DFT results

Within PBEsol, the (11-20) surface of Sc2SbTe (R-3m) (8.2 Å film) is found to have a surface energy per unit area of 0.97 J/m^2.
Within r²SCAN+SOC, SrMg2PtGa (I4mm) (remark: doubtful: it includes the strain energy of another functional's geometry) is found to have a formation energy from the elements of -0.60 eV per atom.